{"formula": "WZr₂TiN₄", "sg": "Pmm2", "xc": "rev-vdW-DF2", "density of states within about 0.2 eV of the Fermi level [states/eV per atom]": 0.405}
{"formula": "Zn3SiGe2P6", "sg": "C2", "xc": "B3LYP", "volume [Å³/atom]": 21}
{"formula": "vanadium diboride", "sg": "R3̄m", "xc": "MACE-MPA-0 (machine-learned potential)", "formation energy [eV/atom]": -0.6, "measured": "VB2 (P6/mmm): formation enthalpy -203.76 kJ/mol (298 K)"}
{"formula": "NbMo", "sg": "Pm-3m", "xc": "HSE06", "calculated band gap [eV]": 0.0}
{"formula": "Nb₄C₃N", "sg": "Fmm2", "xc": "OFR2", "formation energy [eV/atom]": -0.6}
{"formula": "aluminum monotelluride", "sg": "Fm3̄m", "xc": "LAK", "density of states within about 0.4 eV of the Fermi level [states/eV per atom]": 0.359}
{"formula": "CaZnVO4", "sg": "Imma", "xc": "AM05", "net magnetic moment [μB/atom]": 0.1}
{"formula": "Zn₂HfSiO₆", "sg": "R3", "xc": "LDA", "remark": "doubtful: it includes the strain energy of another functional's geometry", "formation energy [eV/atom]": -2.8}
{"formula": "RbHgScF₆", "sg": "P312", "case": "uniaxial [112̄0] strain of +2.4%", "xc": "PET-OMat-S+D3(BJ) (machine-learned potential)", "volume [Å³/atom]": 19}
{"formula": "HgZn₃SeTeS₂", "sg": "Pmm2", "xc": "PBEsol", "shear modulus (Hill average) [GPa]": 23.80, "Young's modulus (Hill average) [GPa]": 63.27, "highest zone-centre vibration of the computed cell [cm⁻¹]": 304.5, "energy of mixing from HgZn3SeTe3 and HgZn3SeS3 in the Pmm2 structure [meV/atom]": 19.07, "Poisson's ratio (Hill average)": 0.329, "longitudinal speed of sound in a polycrystal [km/s]": 3.967}
{"formula": "CdLaAg2", "sg": "R-3m", "xc": "r2SCAN", "formation energy [eV/atom]": -0.3}
{"formula": "BaLaCoO₄", "sg": "I4mm", "xc": "r2SCAN", "density [g/cm³]": 6.661, "mean distance to the nearest neighbour [Å]": 2.138, "lattice constant a [Å]": 3.782, "mean distance from the Co site to its 5 nearest neighbours [Å]": 1.926}
{"formula": "HfZr3In2", "sg": "P-3m1", "xc": "PET-OMAD-S (machine-learned potential)", "shear modulus (Hill average) [GPa]": 46.40, "Young's modulus (Hill average) [GPa]": 120.9, "highest zone-centre vibration of the computed cell [cm⁻¹]": 201.3, "energy of mixing from Zr2In and Hf2In in the P63/mmc structure [meV/atom]": -3.430, "Poisson's ratio (Hill average)": 0.303, "longitudinal speed of sound in a polycrystal [km/s]": 4.323}
{"formula": "Fe₂BiSbO₈", "sg": "Immm", "case": "uniaxial ε_[100] = +2.4%, ε⊥ = 0", "xc": "r2SCAN+rVV10", "calculated smallest direct gap [eV]": 0.774}
{"formula": "ScInN₂", "sg": "R3̄m", "case": "P = 10 GPa", "xc": "PET-OMAD-S (machine-learned potential)", "mean lattice thermal conductivity at 300 K [W/(m K)]": 18.17, "lattice thermal conductivity across the c axis at 300 K [W/(m K)]": 19.91, "lattice thermal conductivity along the c axis at 300 K [W/(m K)]": 14.69, "mean lattice thermal conductivity at 300 K with a single isotope of each element [W/(m K)]": 18.20}
{"formula": "HgCd₃O₄", "sg": "Pmmm", "case": "uniaxial [010] strain of -1.5%", "xc": "r2SCAN", "energy relative to the unstrained cell [meV/atom]": 1.131, "uniaxial stress, positive in tension [GPa]": -1.812}